First-principles data

Calculations on the N(O)–Sn(Hf) complex in monoclinic hafnium dioxide (charge +4, at a 3-fold site of O, C1 symmetry, local vibrational mode: the 2nd highest of 2, an asymmetric O-N-O stretch) with r2SCAN yield a share of the mode's kinetic energy (on the defect's N) of 0.57, a share of the mode's kinetic energy (on an O 1.38 Å from the defect's N) of 0.26 and a share of the mode's kinetic energy (on an O 1.35 Å from the defect's N) of 0.12.